Computed values

Compound & Symmetry & Functional & Volume [Å³/atom] \\
\hline
C12H12CoN8O2 & P21/c & r²SCAN+rVV10 & 9.2 \\